First-principles data

According to DFT-r2SCAN, YCo2Ge2 (I4/mmm) has a density of 7.40 g/cm³, an energy above competing phases of -67 meV/atom, a cohesive energy of 4.82 eV/atom and a states at Fermi level of 0.48 per eV per atom.
According to r2SCAN+rVV10, MgSb4Te7 (P-3m1) has a density of 6.11 g/cm³, an energy above competing phases of 5 meV/atom and a cohesive energy of 2.82 eV/atom.
Measurements on ThSe (Fm-3m) find a density of 10.2 g/cm³ (NaCl type, X-ray density, X-ray diffraction). According to DFT-r2SCAN, rock-salt ThSe has a density of 9.84 g/cm³, an energy above competing phases of 8 meV/atom, a cohesive energy of 5.94 eV/atom and a states at Fermi level of 0.72 per eV per atom.
Experiment gives PtSe2 (P-3m1) a density of 9.53 g/cm³. According to HSE06+D3, 1T-PtSe2 (P-3m1) has a density of 10.26 g/cm³ and an energy above competing phases of -118 meV/atom.
According to r2SCAN+rVV10, La3YS6 (R-3) has a density of 4.03 g/cm³, an energy above competing phases of 64 meV/atom and a cohesive energy of 6.00 eV/atom.
According to DFT-r2SCAN, Hf9Cr4Fe (P63/mmc) has a density of 11.55 g/cm³, an energy above competing phases of 54 meV/atom, a cohesive energy of 5.39 eV/atom and a states at Fermi level of 0.60 per eV per atom.
At the DFT-HSE06 level, Zr9Mo4O3 (P63/mmc) shows a density of 7.63 g/cm³ and an energy above competing phases of 2 meV/atom.
Measurements on Al4SiC4 (P63mc) find a density of 3.03 g/cm³ (hexagonal). According to r2SCAN+rVV10, hexagonal Al4SiC4 has a density of 3.04 g/cm³, an energy above competing phases of 51 meV/atom and a cohesive energy of 5.82 eV/atom.
When Ag2ZnGeS4 (tetragonal) is measured, the density is 4.6799 g/cm³ (calculated from X-ray cell). At the DFT-r2SCAN level, kesterite Ag2ZnGeS4 shows a density of 4.65 g/cm³ and an energy above competing phases of -18 meV/atom.
At the DFT-HSE06 level, SmTiO3Cl (C2/m) shows a density of 5.02 g/cm³ and an energy above competing phases of -15 meV/atom.
According to DFT-r2SCAN, Pt2Te2Se (R-3m) has a density of 9.94 g/cm³, an energy above competing phases of 23 meV/atom, a cohesive energy of 4.09 eV/atom and a states at Fermi level of 0.27 per eV per atom.
According to DFT-r2SCAN, TiTa2C3 (Immm) has a density of 11.42 g/cm³, an energy above competing phases of -3 meV/atom, a cohesive energy of 8.06 eV/atom and a states at Fermi level of 0.29 per eV per atom.
According to DFT-r2SCAN, SbSe2 (C2/m) has a density of 5.35 g/cm³, an energy above competing phases of 0 meV/atom and a cohesive energy of 2.77 eV/atom.
At the DFT-r2SCAN level, NdCd4O(BO3)3 (Cm) shows a density of 5.93 g/cm³ and an energy above competing phases of 14 meV/atom.
At the DFT-r2SCAN level, Ba2LuBiO6 (R-3) shows a density of 8.09 g/cm³, an energy above competing phases of -98 meV/atom and a cohesive energy of 5.45 eV/atom.
At the DFT-r2SCAN level, Sc2TiPt3 (P4/mmm) shows a density of 11.67 g/cm³, an energy above competing phases of 77 meV/atom, a cohesive energy of 6.10 eV/atom and a states at Fermi level of 0.73 per eV per atom.
At the DFT-r2SCAN level, Sr9Pb3N2 (P-3m1) shows a density of 5.37 g/cm³, an energy above competing phases of -23 meV/atom, a cohesive energy of 3.21 eV/atom and a states at Fermi level of 0.47 per eV per atom.
At the DFT-r2SCAN level, SrNb5Se8 (C2/m) shows a density of 6.68 g/cm³, an energy above competing phases of 110 meV/atom, a cohesive energy of 4.99 eV/atom and a states at Fermi level of 0.25 per eV per atom.
At the r2SCAN+rVV10 level, BaDyCuTe3 (Cmcm) shows a density of 6.72 g/cm³ and an energy above competing phases of -37 meV/atom.
At the DFT-r2SCAN level, TaVB4 (P6/mmm) shows a density of 8.97 g/cm³, an energy above competing phases of 35 meV/atom, a cohesive energy of 6.96 eV/atom and a states at Fermi level of 0.36 per eV per atom.
At the DFT-r2SCAN level, K3Zn2F7 (I4/mmm) shows a density of 3.66 g/cm³, an energy above competing phases of 0 meV/atom and a cohesive energy of 3.83 eV/atom.
According to DFT-r2SCAN, Sc2InS4 (C2) has a density of 3.47 g/cm³ and a cohesive energy of 4.89 eV/atom.
At the DFT-PBEsol level, CaAuGa (Pnma) shows a density of 8.20 g/cm³, an energy above competing phases of -33 meV/atom and a states at Fermi level of 0.43 per eV per atom.
According to DFT-r2SCAN, Pd3Zn4 (Immm) has a density of 9.90 g/cm³, an energy above competing phases of 15 meV/atom, a cohesive energy of 3.12 eV/atom and a states at Fermi level of 0.23 per eV per atom.